Calculated properties

calcite-type sodium nitrate | r2SCAN's bands fitted to HSE06's (with spin-orbit coupling) | electronic band gap used (HSE06 hybrid functional, spin-orbit effects included) 5.17 eV
tetragonal Zn2GeS4 in I-42m, tetragonal | r2SCAN+rVV10, quasi-harmonic to first order | αc (300 K, r²SCAN) 2.5 10⁻⁶/K
monoclinic As4O5Cl2 in P21/c, monoclinic | an optimally tuned hybrid with spin-orbit coupling | computed band gap Eg 5.8 eV
MgCdSe2 in Pna21, temperature: 300 | DFT-r2SCAN | lattice thermal conductivity κL in the c direction at 300 K from the phonon BTE with the r2SCAN functional 5.33 W m⁻¹ K⁻¹ | relative increase in r²SCAN κ_lat at T = 300 K on removing phonon-isotope scattering 2.36 %